According to r²SCAN+rVV10, orthorhombic Pb2(VO)3(SeO3)5 [Pnma, #62] has a spin moment of V of 0.70 μB.
According to PBE, lacunar spinel GaV4Se8 [F-43m, #216] has a spin moment of V of 1.17 μB.
At the vdW-DF2 level, hexagonal V2CAs [P63/mmc, #194] shows a spin moment of V of 0.00 μB.
According to vdW-DF2, D022 VAl3 [I4/mmm] has a spin moment of V of 0.00 μB.
At the LDA level, V6O13 [C2/m] shows a spin moment of V of 0.18 μB and a spin moment of O of 0.01 μB.
At the SCAN level, Magnéli phase V5O9 [P-1] shows a spin moment of V of 1.33 μB.
According to rVV10, Heusler Ni2VSn [Fm-3m] has a spin moment of V of 0.90 μB.
According to PBE, hexagonal BaV6O11 [P63/mmc, #194] has a spin moment of V of 1.31 μB.
According to vdW-DF-cx, 1T-vanadium(IV) selenide [P-3m1, #164] has a spin moment of V of 0.34 μB.
According to HSE06, C15 HfV2 [Fd-3m, #227] has a spin moment of V of 1.73 μB.
According to HSEsol, MoPt2-type VPt2 has a spin moment of V of 1.40 μB.
According to r²SCAN, C15 ZrV2 [Fd-3m] has a spin moment of V of 1.19 μB.
At the PBE+D3 level, rhombohedral vanadium trichloride [R-3, #148] shows a spin moment of V of 1.68 μB.
At the rev-vdW-DF2 level, D022 VNi3 [I4/mmm] shows a spin moment of V of 0.00 μB and a spin moment of Ni of 0.00 μB.
According to r²SCAN+D3, orthorhombic Sr2(VO)3(SeO3)5 [Pnma, #62] has a spin moment of V of 0.70 μB.
According to vdW-DF-cx, monoclinic NaV2O4 [C2/c, #15] has a spin moment of V of 0.00 μB.
According to PBE, full-Heusler Ru2VGe has a spin moment of V of 0.97 μB.
According to revTPSS, triclinic tetravanadium heptoxide [P-1, #2] has a spin moment of V of 1.24 μB.
At the LAK level, orthorhombic VAu2 [Cmcm, #63] shows a spin moment of V of 2.39 μB.
According to AM05, calcite-type vanadium(III) borate has a spin moment of V of 1.56 μB.
According to vdW-DF2, hexagonal vanadium disilicide has a spin moment of V of 0.00 μB.
At the revPBE level, tetragonal Rh2VSn [I4/mmm, #139] shows a spin moment of V of 1.29 μB.
According to RPBE, rock-salt vanadium mononitride [Fm-3m, #225] has a spin moment of V of 0.54 μB.
According to r²SCAN+D4, monoclinic NaVSi2O6 [C2/c, #15] has a spin moment of V of 1.49 μB.